First-principles data

a cluster of 2 Fe atoms on a MoS2 monolayer (lowest flat-lying form) was studied in r2SCAN+rVV10, where its minimum intra-cluster Fe-Fe bond length equals 2.66 angstrom, its shortest interatomic distance to S in the surface equals 2.07 angstrom, its total Bader charge of the cluster equals 1.22 e, its cluster-projected net spin moment, Hirshfeld scheme equals 4.8 μ_B and its cluster/support interaction energy with the isolated cluster kept at its adsorbed geometry (positive for attraction) equals 2.93 eV.
the CCC* → C2* + C* step on the tetragonal MoSi2(112) surface with Si termination was studied in optB88-vdW//rev-vdW-DF2 (remark: not checked against measurements; the surface itself rearranges), where its reaction energy for separately adsorbed reactants and products equals 1.11 eV.
Within r2SCAN + SOC, YAgPb (P-62m) (r2SCAN structure) is found to have a ρ₀λ product along a (constant mean free path approximation) of 156 ×10⁻¹⁶ Ω m², a ρ₀λ product along c (constant mean free path approximation) of 72.3 ×10⁻¹⁶ Ω m² and a ρ×λ figure of merit (constant mean free path, from the isotropic average of the conductivity tensor) of 112 ×10⁻¹⁶ Ω m².
Within r2SCAN-D4//ωB97X-D3(BJ), gaseous GaCpMe (name: (cyclopentadienyl)(methyl)gallium) (remark: not checked against measurements) is found to have an IE_v of 6.90 eV, an adiabatic ionization energy (AIE) of 5.48 eV, an electron affinity at the fixed neutral geometry of 0.69 eV, an EA_ad (rearranged anion structure) of 1.52 eV and a vertical detachment energy (VDE) of the structurally rearranged anion of 2.20 eV.
Ge at the Σ3 (111)[1-10] symmetric tilt grain boundary in bcc Mo (one solute atom per 0.69 nm²) was studied in PBEsol (remark: only its sign in r2SCAN was checked against measurements), where its free-surface minus interface segregation energy per solute atom (Rice-Wang, negative = embrittling), with the most stable site on either fracture surface equals -0.94 eV.
The etch step (*Si)(*SiH)2SiH + H2O(g) + H2O(g) → (*Si)(*SiH)SiH(OH) + *SiH2 + H2O(g) (H2O breaking the Si-Si chain bond, with a second H2O as the proton's relay) on Si(110):H (1 H per top Si) (1.25 nm² cell) was studied in r2SCAN+rVV10 (remark: not checked against measurements), where its pre-reaction coadsorption energy of the two molecules (negative values indicate binding) equals -0.53 eV, its overall reaction energy (isolated reactants to isolated products) equals 0.21 eV, its relative energy of the adsorbed product state (separated reactants = 0) equals -0.14 eV and its energy required to desorb the volatile reaction product equals 0.35 eV.
Within HSE06 on r2SCAN geometries, an O atom (bonded to 1 In and 2 Ga; 3.85 Å from the defect) at an O vacancy (charge 0; the missing O was bonded to 1 In, 1 Ga and 2 Zn; nearest metals In at 1.7 Å, Ga at 1.7 Å, Zn at 2.4 Å, Zn at 2.8 Å and In at 3.6 Å) in a-InGaZnO4 (remark: such values missed their lab check; a learned potential made the glass) is found to have an oxygen-17 quadrupolar coupling C_Q of 5.07 MHz.
Within r2SCAN, a vacancy of Si next to interstitial H in ZrSiO4 (I41/amd) (in its lowest form at each charge) (remark: not checked against measurements) is found to have an algebraically smallest eigenvalue of Pij, the elastic dipole tensor, in the -3 charge state with EF at the valence-band edge (positive if the crystal expands) of 10.2 eV, an elastic dipole tensor, middle principal component, q = -3, EF at VBM, positive if the defect expands the lattice of 11.7 eV and a most positive principal value of the elastic dipole tensor for charge state -3, Fermi level pinned at the VBM (positive for an expansive defect) of 20.1 eV.
Within scalar-relativistic MP2, the isolated neutral Ni–Re diatomic system (lowest electronic state found, head-on collision, by centre-of-mass energy) (remark: not checked against measurements; lacks spin-orbit coupling, which matters here; far from CCSD(T), as second order isn't enough) is found to have a turning-point distance for a collision energy of 10 eV of 1.480 angstrom.
The point defect Ge_{C} in 3C-carborundum (F-43m) (charge +2, 2 unpaired electrons, no free-carrier scattering) was studied in r2SCAN + T-matrix and Boltzmann transport (remark: this method missed its lab check on dopants that give free carriers; the defect's scattering is probably a little low; leaves out scattering by the defect's spin or reorientation; may not be converged in the phonon mesh; rough, as its electronic state depends on the k-points), where its kL (300 K, defect conc. 1e17 cm⁻³) equals 501 W/(m K), its lattice component of the thermal conductivity at room temperature with 1 × 10¹⁸ defects per cm³ equals 471 W/(m K), its lattice thermal conductivity (LTC) with 1 × 10^19 defects/cm^3 at room temperature equals 362 W/(m K) and its lattice contribution to the thermal conductivity at room temperature with 1 × 10²⁰ defects per cm³ equals 192 W/(m K).
gaseous SnCl4(NHMe2)⁻ (doublet, anion of: tetrachloro(dimethylamine)tin) was studied in ωB97X-D3(BJ), where its largest Cl–Sn–N bond angle equals 177 °.
Within rev-vdW-DF2//r2SCAN+rVV10, methoxo(methyl)bis(methylcyclopentadienyl)hafnium adsorbed on a full inhibitor layer of butanal (bound by butanal → C4H7O* + ½ H2; 4.0 per nm²) on clean W(110) surface (1.48 nm² cell) (remark: not checked against measurements) is found to have an adsorption energy for molecular (undissociated) adsorption, negative if favorable of -0.62 eV.
polar orthorhombic (Pca21) HfO2 with Si on 6.25% of the cation sites (clamped to the polar phase's (111) plane at +1% biaxial strain, in its own lowest orientation, one quasi-random Hf30Si2O64 cell) was studied in r2SCAN+rVV10 (remark: not checked against measurements), where its total energy difference with respect to the Pca2_1 ferroelectric film equals 0.0 meV per formula unit.
gaseous WOI (name: iodooxotungsten) was studied in ωB97M-V//ωB97X-D3(BJ) (remark: the doublet is spin-contaminated, so the true gap may differ much), where its electronic energy of the doublet relative to the quartet equals 0.49 eV.
Within r2SCAN+rVV10, H2O on SH/H-terminated Ge(100)-(2×1), one of each per dimer, with the SH groups all on one side of the dimer row (coverage 0.78 per nm², intact) is found to have a total Bader charge summed over the adsorbate atoms, net of nuclear charge of -0.03 e and an adsorption-induced vacuum level shift of -0.15 eV.
Within RPBE//r2SCAN+rVV10, the reaction Cl* + H* → HCl(g) (recombinative desorption; both atoms leave one Ge atom) with both atoms from the first of two neighbouring top atoms that aren't dimerised (GeH-Cl and GeH-H) on otherwise H-terminated Si(001)-(2×1) with a top layer of Ge (2.36 nm² cell) (remark: r2SCAN+rVV10 missed its lab check on barriers) is found to have a forward reaction barrier, Ea,fwd of 1.57 eV and a reverse barrier from the adsorbed products of 0.82 eV.